Computed values

Task: estimate the r²SCAN result for an O atom (bonded to 3 In and 1 Zn; to 2 In and 1 Zn without the defect; 3.82 Å from the defect) at an O vacancy (charge 0; the missing O was bonded to 1 In and 3 Zn; nearest metals In at 1.9 Å, Zn at 2.0 Å, Zn at 2.3 Å, Zn at 2.4 Å and In at 2.9 Å) in amorphous oxide of In and Zn in the atomic ratio 1:1 (remark: such values missed their lab check; a learned potential made the glass; it may ionize in a larger cell).
Answer: oxygen-17 quadrupolar coupling C_Q 3.06 MHz and quadrupole asymmetry parameter η 0.24

Task: estimate the r²SCAN result for an O atom (bonded to 3 Ga; 3.68 Å from the defect) at interstitial H (charge -1; as H on metal; nearest metals Ga at 1.6 Å, Ga at 2.0 Å, Ga at 2.7 Å, Ga at 2.9 Å and Ga at 2.9 Å) in amorphous Ga2O3 (remark: not checked against measurements; a learned potential made the glass; usually not the lowest form at this charge; without the cell's charged background, about 0.2 eV higher per unit of positive charge; with the core hole its sign may differ).
Answer: initial-state O 1s binding energy relative to the average for oxygen in the defect-free film 0.03 eV and initial-state contribution to the O 1s binding energy shift, referenced to the same atom with no defect present -0.13 eV

Q: What does LAK on r2SCAN geometries give for an O atom (bonded to 1 In and 3 Zn; 3.33 Å from the defect) at interstitial H (charge -1; as a hydroxyl; nearest metals Zn at 2.5 Å, Zn at 2.6 Å, Ga at 2.6 Å, Zn at 2.7 Å and Zn at 3.0 Å) in amorphous oxide with a metal composition of In:Ga:Zn = 5:1:6 (remark: such values missed their lab check; a learned potential made the glass; it may ionize in a larger cell; metals trap two of the electrons, and in HSE06 such forms are almost never as stable as charge +1; includes a lasting rearrangement of the glass)?
A: The oxygen-17 quadrupolar coupling C_Q is -1.55 MHz.

Task: estimate the ωB97M-V/SMD//B3LYP-D4 result for F⁻-induced Si–C bond scission in Si(OH)3–CH3 (low-k SiCOH cluster model) in aqueous solution (4 extra explicit H2O, [etchant] = 1 M, associative pathway) (remark: this method missed its lab check; the change with temperature is unreliable).
Answer: free energy of activation ΔG_act (80 °C, max. rise from reactants or any prior minimum) 170.5 kJ/mol and log10 k (Eyring, per bond, k in s⁻¹, 80 °C, 1 M etchant) -12.3

Q: What does r2SCAN ΔSCF give for the Pt_Si-Sn_Si associate in Si (charge 0, atom: Si with 3 Si at 2.32 to 2.36 Å and 1 Pt at 2.33 Å, 2.3 Å from the defect) (remark: such values missed their lab check; the ground state's spin is unsure; one k-point can split like atoms by about 0.3 eV; the frozen core may make Si's shifts 10 to 20% too large)?
A: The Si 2p core-level binding energy shift from the defect-free crystal is -0.64 eV, the Si 2p BE shift due to initial-state effects, relative to the perfect lattice is -0.57 eV and the screening contribution to the Si 2p binding-energy shift with respect to the pristine crystal is -0.07 eV.

Task: estimate the LDA result for cation-codoped polar orthorhombic HfO2 containing Mg (3.12% of cation sites) and Mo (3.12% of cation sites) (stress-free, one SQS (Hf30MgMoO64), homogeneous switching, polar layers become spacers and spacers become polar) (remark: not checked against measurements).
Answer: energy offset of the reversed-polarization state from the starting state, without dopant migration -0.7 meV per formula unit and spontaneous polarization P_s (half the switched charge along c) 56.5 μC/cm²

Task: estimate the r2SCAN ΔSCF result for an added O atom (bonded to 1 Al at 1.82 Å and 2 Hf at 2.00 to 2.13 Å; 1.8 Å into the amorphous HfO2 from the electrode's outer plane) at interstitial O (1.8 Å into the amorphous HfO2 from the electrode's outer plane) in a stack of Ti3AlC(001)/a-HfO2/Ti3AlC(001) MIM structure (remark: atoms' shifts narrowly missed their lab check; one small model of the interface; the stack's own moments are left out; the shift's zero is unsure by a few tenths of an eV).
Answer: shift in the oxygen 1s core-electron binding energy from its mean between 3 and 5.5 Å from the metal in defect-free amorphous HfO2 -0.41 eV

Q: What does TASK give for C_i near SiO2/4H-SiC on the polar (0001) and (0001̄) faces (model 3) (0.9 Å into the amorphous SiO2 from interface 1, the Si face, (0001), of 4H-SiC against SiO2, bonded to 1 C + 1 H at charge +2, bonded to 1 C + 1 H + 1 Si at charge -2) (remark: one site in one model; shallow levels aren't counted; the defect moves or rebonds away from this site)?
A: The stable charge state q at E_F = E_V (4H-SiC) is 2 e and the thermodynamically stable charge state with the Fermi level at the 4H-SiC CBM is 0.00 e.

Q: What does r²SCAN give for a Zn atom (bonded to 4 O; 3.86 Å from the defect) at an O vacancy holding one H (charge +1; as H on metal; the missing O was bonded to 4 Zn; nearest metals Zn at 1.9 Å, Zn at 2.0 Å, Zn at 2.1 Å, Zn at 2.1 Å and Zn at 3.5 Å) in amorphous oxide of In and Zn in the atomic ratio 1:5 (remark: not checked against measurements; a learned potential made the glass; without the cell's charged background, about 0.2 eV higher per unit of positive charge; with the core hole its sign may differ)?
A: The initial-state Zn 1s binding energy relative to the average for zinc in the defect-free film is 0.05 eV and the initial-state contribution to the Zn 1s binding energy shift, referenced to the same atom with no defect present is 0.15 eV.

Q: What does LAK with a full core hole on r2SCAN geometries give for an O atom (neighbours Ga at 1.85 Å (which has 5 O), Ga at 1.87 Å (4 O), Ga at 2.02 Å (5 O); 1.45 Å from the defect) at an O vacancy (charge +2; the missing O was bonded to 3 Ga; nearest metals Ga at 1.8 Å, Ga at 2.0 Å, Ga at 2.4 Å, Ga at 3.2 Å and Ga at 3.2 Å) in amorphous oxide of Ga and Zn in the atomic ratio 5:1 (1 eV broadening applied, energy calibrant: measured ZnO peak) (remark: such values missed their lab check; a learned potential made the glass)?
A: The O K-edge absorption onset at a cross section of 0.25 Mb is 532.48 eV, the center of mass of the O K-edge XAS spectrum between 528 and 548 eV is 539.01 eV, the location of the 1st of 5 maxima in the O K-edge absorption cross-section is 533.9 eV, the O K-edge absorption peak energy (2nd of 5 peaks) is 537.4 eV, the O K-edge photoabsorption peak location (no. 3 of 5) is 540.3 eV and the energy position of peak 4 of 5 in the O K-edge X-ray absorption near-edge structure is 542.3 eV.

Task: estimate the r2SCAN+rVV10 result for the band of the O-H stretch of weakly hydrogen-bonded OH bonded to Si (one mode per cell) at the reacting site after the step O-SiMe3* + GaMe3 → O-GaMe2* + SiMe4 (earlier: SiMe3(NMe2) binds at O-H and loses NMe2 as HNMe2) on OH-terminated α-cristobalite SiO2(101) with 4.9 single Si-OH groups per nm² (simulation cell of 1.6 nm²) (remark: such values missed their lab check in r2SCAN+rVV10; the product may have lower forms).
Answer: harmonic wavenumber 3646 cm⁻¹ and harmonic frequency of the deuterated isotopologue (D replacing H) 2657 cm⁻¹

Q: What does harmonic transition-state theory on r2SCAN+rVV10//rev-vdW-DF2 give for the reaction SiH2I2* → SiHI2* + H* on Si-terminated NiSi2(111) precovered with 5.2 CH2CHCH2 per nm² (1.15 nm² cell) (remark: the same calculation in rev-vdW-DF2 missed its lab check on clean surfaces' barriers; the surface itself rearranges; the layer has a lower arrangement that the search missed; the search may have missed a lower arrangement of the layer; the barrier may be too low, as DFT didn't follow the whole path)?
A: The log10(k_1/s⁻¹), forward step, T = 200 °C is 1.1, the log10(k_1/s⁻¹), forward step, T = 300 °C is 3.2 and the log10(k_1/s⁻¹), forward step, T = 400 °C is 4.6.

Q: What does r2SCAN+rVV10//rev-vdW-DF2 give for the reaction Ni(tmeda)Cl2* → Ni(CH3N(CH2)CH2CH2N(CH3)CH3)Cl2* + H* on Ni/Si-terminated NiSi(111) precovered with 2.6 N(CH3)2 per nm² (1.54 nm² cell, tmeda: tetramethylethylenediamine) (remark: the same calculation in rev-vdW-DF2 missed its lab check on clean surfaces' barriers; the barrier may be too low, as DFT didn't follow the whole path; may be bound too weakly, as this method favours another spin)?
A: The E_a,app (from the gas-phase reactant) is 0.63 eV.

Q: What does DD-PBE0 on HSE06 geometries give for the La_Zr-H_i associate in ordered Hf0.5Zr0.5O2 in Pc (polar orthorhombic phase, Hf and Zr in alternate (001) planes, charge -1, spin 1/2, about C1 symmetry, nucleus: Zr with 7 O at 2.12 to 2.38 Å and 1 H at 2.43 Å, with the most spin) (remark: hardly checked against measurements for such a metal; this charge is never the stable one; the orbital term is left out, and may be large; the isotropic part lacks core polarization)?
A: The b(⁹¹Zr) (axial hf coupling, A∥ = a + 2b) is -12.1 MHz.

Task: estimate the r2SCAN+rVV10 result for the band of the symmetric Ru-N stretch of NH bonded to N and two Ru (mixed with the skeletal bend at NH bonded to N and two Ru; skeletal bend at Ru bonded to N and 9 Ru; one mode per cell) at the reacting site after the step N2H4 → NHNH2* + H* (N2H4 dissociates at a bond to H) on bare Ru(0001) (1.0 nm² cell) (remark: not checked against measurements; the product may have lower forms).
Answer: infrared intensity I_⊥ (per cell, field perpendicular to the surface plane) 0.5 km/mol

Q: What does r2SCAN ΔSCF give for a Zn atom (neighbours O at 1.99, 2.01 and 2.07 Å; H at 1.66 Å; nearest metal Zn at 2.88 Å; 1.66 Å from the defect) at interstitial H (charge -1; as H on metal; nearest metals Zn at 1.7 Å, Zn at 1.7 Å, Zn at 2.6 Å, Zn at 2.7 Å and Zn at 3.0 Å) in amorphous oxide with a metal composition of In:Ga:Zn = 2:1:3 (remark: not checked against measurements; a learned potential made the glass; usually not the lowest form at this charge; includes a lasting rearrangement of the glass; without the cell's charged background, about 0.2 eV higher per unit of positive charge)?
A: The Zn 2p XPS binding energy shift vs. the mean over Zn atoms in the defect-free film is 0.16 eV.